Simulation summary

ωB97X-D3(BJ) predicts that gas-phase silyl group transfer between WCl5 and SiH2Cl2 producing W(SiHCl2)Cl4 and HCl (remark: an atom bridges the metal and another atom in the product) has a length of the new tungsten–silicon bond in the first reaction product of 2.49 angstrom, a W–Si Mayer bond order in the first product (new bond) of 0.86 and a Hirshfeld charge of W in the first product of 0.36 e.